Computed values

compound; system; theory; In(central)–O(leaving) Wiberg index; IAO-derived charge of the indium center [e]; IAO partial charge of the leaving oxygen atom [e]
second transition state in the aqueous cleavage of the In-O bond of In(OH)2(H2O)-OSi(OH)3 (a cluster model of a silicate of In) by HF; "3 further explicit waters, etchant at 1 mol/L, a path on which the metal first binds the new group; at this point: 2 H transfers"; ωB97M-V/SMD//B3LYP-D4; 0.27; 1.62; -0.92
reaction intermediate for cleavage of the In–O bond in In(OH)F(H2O)-OIn(OH)2(H2O) (In2O3 cluster model) by HF in aqueous solution; "3 further explicit waters, etchant at 1 mol/L, a path on which the metal first binds the new group; at this point: with the bond whole and a new group other than water on the metal"; ωB97M-V/SMD//B3LYP-D4; 0.35; 1.62; -0.91